orthorhombic Ta2O5 (tantala) (space group Pmmn), (010)-oriented surface, 13.1 Å thick film
functional: DFT (PBEsol)
E_vac − E_CBM: 4.7 eV
measured: Ta2O5 (phase not stated): electron affinity = 3.2 eV

orthorhombic HfPdSi (space group Pnma), (010)-oriented surface, 5.8 Å thick film
functional: SevenNet-l3i5 (machine-learned potential)
E_surf: 1.9 J/m2

monoclinic WMoS4 (space group Cm), sheet, 1-layer
functional: HSE06@PBE
E_vac − E_CBM: 3.6 eV

monoclinic Pt3Au (space group C2/c)
functional: EAM (force field)
atomic volume: 16 Å³ per atom

monoclinic Hf2ZrWC4 (space group C2/m), (010)-oriented surface, 6.4 Å thick film
functional: DFT (PBEsol)
computed band gap: 0.0 eV

rhombohedral TiSn3S8 (space group R-3m)
functional: DFT (PBEsol)
atomic volume: 22 Å³ per atom

cubic ZnHg3S4 (space group P-43m)
functional: MACE-MPA-0 (machine-learned potential)
ΔE_mix vs. F-43m ZnS and F-43m HgS: 13.21 meV/atom

In2Ga2S3Se (space group P3m1), neutral Ga vacancy (site 1 of 2), under +1.5% of biaxial strain in the (0001) plane, 32-atom cell
functional: PBE+D4
computed maximum gap around the Fermi energy: 0.326 eV
computed E_LUMO − E_HOMO: 0.000 eV